aqueous reaction H2O + [BF2(OH)(OSiH3)]⁻ → [BF2(OH)2]⁻ + SiH3(OH), in pure water, 1 M undissociated molecules, continuum solvation only
functional: ωB97M-V/SMD//B3LYP-D4
remark: checked against only a few measurements
reaction Gibbs energy Δ_rG at 25 °C: 5.6 kJ mol⁻¹
electronic reaction energy: 18.6 kJ mol⁻¹

m-HfO2, Te substituting for O, O site surrounded by 4 Hf atoms averaging 2.20 Å away, m_tot(q = +4) = 0 μB, m_tot(q = +3) = 1 μB
functional: HISS
remark: it has rearranged away from the named sites; one charge is never the lowest (negative U); an unsure charge correction; this method missed its lab check
transition level ε(4+/3+) measured from the VBM: 3.52 eV
transition level ε(4+/3+) measured down from the CBM: 3.06 eV

otherwise H-terminated Si(001)-(2×1) with rebonded SB steps, reaction Si2Cl6(g) → Si2Cl5* + Cl* (dissociative adsorption) at two neighbouring rebonded atoms at a step's foot (bare Si and bare Si), 4.73 nm² supercell
functional: HSE06-D3(BJ)//r2SCAN+rVV10
remark: r2SCAN+rVV10 missed its lab check on barriers; a higher saddle may lie on the way; the saddle covers only part of the step
energy barrier measured from the adsorbed state: 0.77 eV
TS energy vs. separated reactants: -0.89 eV
reverse barrier: 2.32 eV
max(E_j − E_i) over all states i and later states j of the reaction path: 0.77 eV

Rh5Si3 [No. 55], relaxed using the r2SCAN functional, c the shortest axis and b the longest
functional: PBEsol
Fermi velocity averaged over the Fermi surface: 2.83 ×10⁵ m/s

interstitial hydrogen near the Si3N4/Si(001) heterointerface, depth 2.1 Å in Si (interface 1), bonded to 1 Si in charge state +1 and to 1 Si in charge state -1
functional: r2SCAN
remark: one site in one model; its depth differs with its charge; the same calculation in HSE06 missed its lab check
defect effective U parameter centered on charge state 0: 0.73 eV

alpha-quartz O2Si, Os substituting for Si, total magnetic moment 3 μB for q = -1 and 2 μB for q = -2, metastable configuration at q = -1
functional: HSE06 + one-dimensional multiphonon theory
remark: the repulsion is overstated; depends on where the coupling is taken; such values missed their lab check badly, and real capture can be far faster
electron trapping cross-section at room temperature, direct multiphonon mechanism, trap charge -1 before capture: 9.9e-22 cm²
electron trapping cross-section at 150 K, direct multiphonon mechanism, trap charge -1 before capture: 2.6e-23 cm²
electron trapping cross-section at 450 K, direct multiphonon mechanism, trap charge -1 before capture: 7.2e-21 cm²
direct multiphonon rate coefficient for electron capture at room temperature into the defect with initial charge q = -1: 1.7e-14 cm³/s
activation energy of the electron capture cross-section near 300 K, charge state -1: 0.13 eV

Al-terminated L12 Al3Zr(100) with a flat, clean surface, primitive in-plane cell
functional: r2SCAN
remark: not checked against measurements
probability of electron reflection into another band: 0.10

adsorbate-free Ru (0001) facet, surface Ru atom (bonded to 9 Ru, and to Cl and Ta of the adsorbate; 0.1 Å above the adsorbate-free surface's top heavy atom; one of 2 alike) beside intact adsorbed TaCl5, surface coverage 0.99 nm⁻²
functional: r2SCAN on r2SCAN+rVV10 geometries
ground-state Bader charge of Ru: 0.00 e
Ru Bader charge (core-hole state, incl. hole charge): -0.26 e

aqueous hydrolysis of the Si-N bond of Si(NHSiH3)2F-NHSiH3 (Si3N4 cluster model) assisted by F⁻, microsolvated by 3 extra waters, 1 mol/L etchant, associative route
functional: LC-ωPBE-D3(BJ)/SMD//B3LYP-D4
remark: this method missed its lab check; the change with temperature is unreliable; ωB97M-V's Si-N barriers are far below those from measured etch rates
log10 of the Eyring rate constant per bond (s⁻¹) at 80 °C and 1 M etchant: 0.9

ZnF2* → ZnF* + F* on Ir(111)
functional: harmonic transition-state theory on r2SCAN+rVV10//rev-vdW-DF2
remark: the same calculation in rev-vdW-DF2 missed its lab check on barriers
log10(k_f/s⁻¹) at 200 °C: 9.9
log10(k_f/s⁻¹) at 300 °C: 10.3
log10(k_f/s⁻¹) at 400 °C: 10.6
log10 of the site-normalized backward rate constant in s⁻¹ at unit coverages, 300 °C: 11.1
log10 of the reactive sticking probability at 300 °C: 0.0

SiC [P63mc], interstitial C at the C core of the basal 30° Shockley partial, 4H polytype, Burgers vector 1/3⟨1-100⟩, line along ⟨11-20⟩, glide plane (0001), core structure: glide set, with its core atoms paired along the line, one defect per 12.3 Å of line
functional: HSE06 on r2SCAN geometries
remark: the same calculation in r2SCAN missed its lab check in Si; the core shifts or is rebuilt, so it depends on the defects' spacing
binding energy to the dislocation in charge state 0 (positive = attractive): 4.82 eV
binding energy to the dislocation in charge state +2 (positive = attractive): 4.10 eV
binding energy to the dislocation in charge state +1 (positive = attractive): 4.58 eV

the reaction BO* → B* + O* on Al-terminated Al3Ta(110)
functional: rev-vdW-DF2
stretched B-O bond length in the TS geometry (bond breaking): 2.36 Å
magnitude of the imaginary vibrational wavenumber at the saddle point, slab kept rigid: 149 cm⁻¹
net charge on the adsorbate at the saddle point (Bader partitioning): -3.27 e
E_ZPE(TS) − E_ZPE(IS): -0.04 eV

H⁺ release from [Ga(H2O)6]³⁺ to form [Ga(OH)(H2O)5]²⁺ in aqueous solution
functional: ωB97M-V/SMD//B3LYP-D4 with 12 explicit outer waters
remark: this method missed its lab check; the method's mean absolute error on like measurements is 1.6 log units; a structure keeps a stray imaginary mode
pKa (25 °C): 2.2
ΔG°_rxn(25 °C): 12.7 kJ mol⁻¹

NH2* on Mo(111), supercell area of 1.2 nm²
functional: rev-vdW-DF2
mean formation energy per adsorbate at 0.8 per nm², against NH3(g) and H2(g): -1.22 eV
mean formation energy per adsorbate at 3.3 per nm², against NH3(g) and H2(g): -1.22 eV
mean formation energy per adsorbate at 5.8 per nm², against NH3(g) and H2(g): -1.19 eV
mean formation energy per adsorbate at 7.5 per nm², against NH3(g) and H2(g): -1.14 eV
mean formation energy per adsorbate at 9.2 per nm², against NH3(g) and H2(g): -1.03 eV
mean formation energy per adsorbate at 11.6 per nm², against NH3(g) and H2(g): -0.84 eV

amorphous Si3N4 with 4.3 NH2 and 4.3 NH per nm², reaction Ru(tmm)(CO)3 → Ru(tmm)(CO)2* + CO (Ru(tmm)(CO)3 = tricarbonyl(trimethylenemethane)ruthenium) at a full inhibitor layer of methanesulfonic acid (bound by MeSO3H + NH2* → CH3SO3* + NH3; 3.4 per nm²), less one molecule per cell,, 1.16 nm² cell, gas at 10 Pa
functional: transition-state theory on HSE06-D3(BJ)//r2SCAN+rVV10
remark: not checked against measurements; an unconfirmed saddle; its edge-sharing tetrahedra may be unusually reactive; one patch of a glass that a learned potential made; the slab has a lower form; with estimated vibrations
log10 of the net rate per site in s⁻¹ at 150 °C, ignoring competing reactions: -15.9
log10 of the net rate per site in s⁻¹ at 250 °C, ignoring competing reactions: -12.9
log10 of the net rate per site in s⁻¹ at 350 °C, ignoring competing reactions: -10.9

V_O defect in amorphous In-Zn oxide, In/Zn = 1/1, realization no. 2 of the 162-atom cell
functional: DD-PBE0 + transition-state theory with r2SCAN prefactors
remark: a learned potential made the glass; not checked against measurements
E_a from an Arrhenius fit of the defect diffusivity over 100–400 °C, charge state +2: 1.32 eV
lg(D_0 / cm² s⁻¹), charge state +2, Arrhenius fit over 100–400 °C: -2.6

a shorted capacitor of wurtzite Al0.67Sc0.33N (0001) between Mo(110) electrodes, 8 cation planes thick, ordered alloy with zigzag chains of the rarer cation, bcc Mo strained to fit the film, abrupt single-domain model, with 1 N added for each outermost cation at its top interface, at the bottom electrode
functional: PBEsol on r2SCAN+rVV10 geometries
remark: the same calculation in r2SCAN+rVV10 missed its lab check; an electrode reconstructed; includes any change in the interface's bonding
electron barrier change ΔΦ_n upon polarization switching (away from the electrode minus toward it): -0.16 eV

bare C54-TiSi2(001), reaction HfCl4 → HfCl3* + Cl* at a full inhibitor layer of (dimethylamino)trimethylsilane (bound by SiMe3(NMe2) → SiC3H9* + C2H6N*; 1.3 per nm²), 1.57 nm² cell, gas at 10 Pa
functional: transition-state theory on rev-vdW-DF2//r2SCAN+rVV10
remark: not checked against measurements; from a constrained structure, not a true saddle; the inhibitors move aside, over an unknown barrier; the slab has a lower form; the top may be a constrained point on the way into the layer; with estimated vibrations
log10 of the net rate per site in s⁻¹ at 150 °C, ignoring competing reactions: 2.0
log10 of the net rate per site in s⁻¹ at 250 °C, ignoring competing reactions: 1.5
log10 of the net rate per site in s⁻¹ at 350 °C, ignoring competing reactions: 1.3

clean (110) surface of RuAl, C atom (bonded to 3 H and Al, and to Ru of the surface; one of 2 alike) of intact adsorbed AlMe3, surface coverage 1.00 nm⁻²
functional: RPBE ΔSCF on r2SCAN+rVV10 geometries
remark: not checked against measurements
ΔBE(C 1s) vs. C bonded to 3 H and Al in AlMe3(g) (adsorbate-free surface work function added): -1.02 eV

Si2H6 adsorbed on Mo/Si-terminated tetragonal MoSi2(110)
functional: detailed balance with unit sticking on optB88-vdW//rev-vdW-DF2
remark: the same calculation in rev-vdW-DF2 missed its lab check on binding energies; an adsorbate has partly split
log10(k_des/s⁻¹) at 200 °C: -2.9
log10(k_des/s⁻¹) at 300 °C: 0.6
log10(k_des/s⁻¹) at 400 °C: 3.0

low-density a-InGaZnO4 model with ρ = 5.53 g·cm⁻³, H atom (of a hydroxyl; nearest O at 0.987 and 1.96 Å; its O has Ga at 2.05 Å (which has 4 O), In at 2.30 Å (6 O), In at 2.39 Å (5 O)) at an O vacancy holding two H (charge +2; as one H on metal and a hydroxyl; the missing O was bonded to 2 In, 1 Ga and 1 Zn; nearest metals Ga at 1.7 Å, Zn at 2.0 Å, In at 2.6 Å, In at 2.9 Å and Ga at 3.1 Å)
functional: LAK on r2SCAN geometries
remark: such values missed their lab check, which had only other elements; a learned potential made the glass
²H quadrupole coupling C_Q (eQV_zz/h): 0.234 MHz
quadrupolar asymmetry: 0.03

wurtzite AlN containing 16.7 at.% erbium relative to total cations, no applied stress, one SQS realization with cell contents Al40Er8N48, uniformly poled (one domain)
functional: HSE06
remark: not checked against measurements
elastic stiffness constant C11: 323 GPa
elastic stiffness constant C12: 139 GPa
elastic stiffness constant C13: 120 GPa
elastic stiffness constant C33: 289 GPa
elastic stiffness constant C44: 99 GPa

FE BaTiO3 (tetragonal, P4mm, (001) orientation) between the Ru-terminated faces of two RuAl(001) electrodes shorted together, 17 cation-containing layers, TiO2 facing the electrodes, RuAl of CsCl type strained into registry with the film, atomically abrupt, monodomain
functional: PBEsol with a finer k-mesh on r2SCAN+rVV10 geometries
remark: the same calculation in HSE06 missed its lab check; the electrode is strained by up to 5.9%; carriers spilled into the film in r2SCAN+rVV10, so barriers and fields reflect a pinned band edge, not the interface
electron barrier height for polarization directed away from the interface: 0.41 eV
n-type Schottky barrier with polarisation pointing towards the interface: -0.12 eV
Φ_p (P pointing away from the interface): 1.40 eV
p-type Schottky barrier with polarisation pointing towards the interface: 1.93 eV

adsorbate-free W (110) facet, Cl atom (bonded to Hf) of intact adsorbed HfCl4, surface coverage 0.88 nm⁻²
functional: r2SCAN on r2SCAN+rVV10 geometries
remark: a charge-transfer final state, so the main line may lie higher
Cl Bader charge (core-hole state, incl. hole charge): 0.03 e
gain in QTAIM electron population of the adsorbate due to the core hole (exaggerates the charge transfer): 0.69